Q: What does DFT (r2SCAN) give for a Ga atom (bonded to 5 O; 3.73 Å from the defect) at an O vacancy holding one H (charge +1; as H on metal; the missing O was bonded to 1 In and 3 Zn; nearest metals Zn at 1.9 Å, Zn at 1.9 Å, Zn at 2.3 Å, In at 2.4 Å and Ga at 3.6 Å) in amorphous InGaZnO4 cooled from the melt at 270 K/ps (remark: not checked against measurements; a learned potential made the glass; without the cell's charged background, about 0.2 eV higher per unit of positive charge; with the core hole its sign may differ)?
A: The Ga 1s binding energy shift in the initial-state approximation, relative to the Ga mean in the pristine film is -0.13 eV and the defect-induced initial-state shift in the Ga 1s binding energy of the same atom is 0.16 eV.

Q: What does DFT (r2SCAN) give for a Ga atom (bonded to 5 O; to 4 O without the defect; 3.81 Å from the defect) at an O vacancy (charge 0; the missing O was bonded to 2 Ga; nearest metals Ga at 1.3 Å, Ga at 1.6 Å, Ga at 3.0 Å, Ga at 3.5 Å and Ga at 3.7 Å) in glassy Ga2O3 (remark: not checked against measurements; a learned potential made the glass; includes a lasting rearrangement of the glass; with the core hole its sign may differ)?
A: The Ga 1s binding energy shift in the initial-state approximation, relative to the Ga mean in the pristine film is -0.32 eV and the defect-induced initial-state shift in the Ga 1s binding energy of the same atom is 0.04 eV.